Simulation summary

r2SCAN+rVV10 gives the band of the antisymmetric Si-H stretch of SiH2 bonded to Ge and Si (mixed with the Si-H stretch of SiH2 bonded to Si; one mode per cell) at the reacting site after the step Si2H6(g) → Si2H5* + H* (at the two atoms of one dimer (bare Si and bare Ge)) on (2×1) reconstruction of clean Si(001) (2.4 nm² surface cell) (remark: the product may have lower forms) a harmonic wavenumber of 2210 cm-1, an anharmonic wavenumber (Morse estimate) of 2132 cm-1 and a harmonic wavenumber with D in place of H of 1595 cm-1.
rev-vdW-DF2 predicts that the band of the rock of CH3 bonded to C (the lower in wavenumber of 2 such; 2 modes per cell) at the reacting site after the step N-H* + Hf(MeCp)2Me(OMe) → N-Hf(MeCp)2(OMe)* + CH4 on β-Si3N4(0001) with 6.0 NH2 and 6.0 NH per nm² (1.5 nm² cell) (remark: such values missed their lab check in r2SCAN+rVV10; the product may have lower forms) has a harmonic wavenumber (intensity-weighted mean) of 962 cm-1.
RPBE at r2SCAN's lattice predicts that a substitutional Sn impurity at the Hf site complexed with a substitutional C impurity at the O site (Sn_Hf–C_O) in baddeleyite-type hafnia (charge +2, at a 3-fold site of O, C1 symmetry, local vibrational mode: the highest of 3) (remark: its lab check passed, but had no case like this) has a harmonic wavenumber of 1089 cm-1.
GGA-PBEsol predicts that the band of the Si-O stretch of OH bonded to Si (mixed with the motion of the slab's own bonds; 4 modes per cell) at the reacting site before the step O-H* + SiMe3(NMe2) → O-SiMe2(NMe2)* + CH4 on a-SiO2 surface at a coverage of 4.1 OH/nm² (1.5 nm² surface cell) (remark: such values missed their lab check in r2SCAN+rVV10; one small patch, and a learned potential made the glass) has a harmonic wavenumber (intensity-weighted mean) of 944 cm-1.
r2SCAN+rVV10 gives the band of the O-H stretch of weakly hydrogen-bonded OH bonded to two Al (mixed with the O-H stretch of hydrogen-bonded OH bonded to two Al; one mode per cell) at the reacting site before the step O-H* + O-MoF5* → (O)2MoF4* + HF (earlier: MoF6 binds at O-H and loses F as HF) on hydroxylated (0001) surface of α-Al2O3 at a bridging OH coverage of 15.3 nm⁻² (1.4 nm² surface cell) (remark: such values missed their lab check in r2SCAN+rVV10) a harmonic wavenumber of 3795 cm-1 and a harmonic wavenumber with D in place of H of 2762 cm-1.
ωB97X-D3(BJ) gives gaseous YHCl2⁺ (doublet, cation of: dichlorohydridoyttrium) a harmonic wavenumber (mode 1 of 6 in ascending order) of 27 cm-1, a harmonic wavenumber (mode 2 of 6 in ascending order) of 68 cm-1, a harmonic wavenumber (mode 3 of 6 in ascending order) of 84 cm-1, a harmonic wavenumber (mode 4 of 6 in ascending order) of 429 cm-1, a harmonic wavenumber (mode 5 of 6 in ascending order) of 448 cm-1 and a harmonic wavenumber (mode 6 of 6 in ascending order) of 655 cm-1.
rev-vdW-DF2 predicts that the band of the Mo-O stretch of O bonded to Mo (mixed with the bend of NH bonded to Al and Mo; the higher in wavenumber of 2 such; one mode per cell) at the reacting site after the step N-H* + MoO2Cl2 → N-MoO2Cl* + HCl on (10-10) face of AlN whose topmost Al atoms each carry one NH2 and whose topmost N atoms each carry one H (0.9 nm² surface cell) (remark: the product may have lower forms) has a harmonic wavenumber of 960 cm-1.
ωB97X-D3(BJ) predicts that gaseous WClBr⁻ (sextet, anion of: bromochlorotungsten) (remark: a ground state's spin is unsure; the ion may have a lower form) has a harmonic wavenumber (mode 1 of 4 in ascending order) of 47 cm-1, a harmonic wavenumber (mode 2 of 4 in ascending order) of 48 cm-1, a harmonic wavenumber (mode 3 of 4 in ascending order) of 204 cm-1 and a harmonic wavenumber (mode 4 of 4 in ascending order) of 298 cm-1.
RPBE at r2SCAN's lattice predicts that a substitutional Ti impurity at the Ga site complexed with a substitutional C impurity at the O site (Ti_Ga–C_O) in beta-gallium(III) oxide (charge -1, at a 4-fold site of O and a 6-fold site of Ga, C1 symmetry, local vibrational mode: the only one) (remark: its lab check passed, but had no case like this) has a harmonic wavenumber of 932 cm-1.
r²SCAN predicts that Si on Zr's site next to interstitial H in monoclinic ZrO2 (P21/c) (charge +1, C1 symmetry, local vibrational mode: the 4th highest of 6, mainly a stretch of O-Si) (remark: its lab check passed, but had no case like this) has a harmonic wavenumber of 882 cm-1, a harmonic wavenumber (³⁰Si in place of ²⁸Si at the defect's Si) of 877 cm-1 and a harmonic wavenumber (¹⁸O in place of ¹⁶O at an O 1.64 Å from the defect's Si) of 851 cm-1.
r²SCAN gives a F interstitial complexed with a substitutional B impurity at the Si site (F_i–B_Si) in 4H-silicon carbide (4H polytype, charge 0, Cs symmetry, local vibrational mode: the 3rd highest of 4, in a phonon gap) (remark: its lab check passed, but had no case like this; the structure may be metastable in r2SCAN) a harmonic wavenumber of 715 cm-1 and a harmonic wavenumber (¹⁰B in place of ¹¹B at the defect's B) of 719 cm-1.
r²SCAN predicts that the N self-interstitial (N_i) in cubic boron nitride (charge -1, D2d symmetry, local vibrational mode: the 2nd highest of 2, degenerate) has a harmonic wavenumber of 1520 cm-1 and a harmonic wavenumber (¹⁵N in place of ¹⁴N at the defect's N) of 1494 cm-1.
GGA-PBEsol predicts that a H interstitial complexed with a H interstitial (H_i–H_i) in 2H-tungsten disulphide (#194) (2H polytype, at the measured lattice, charge 0, C2h symmetry, local vibrational mode: the 2nd highest of 5, mainly a rattling of the whole H2 molecule) has a harmonic wavenumber of 691 cm-1.
r²SCAN predicts that Al on In's site next to C on O's site in bixbyite In2O3 (Ia-3) (charge +2, C1 symmetry, local vibrational mode: the 6th highest of 7) (remark: its lab check passed, but had no case like this; the structure may be metastable in r2SCAN; may lie within the host's longitudinal optical band) has a harmonic wavenumber of 656 cm-1.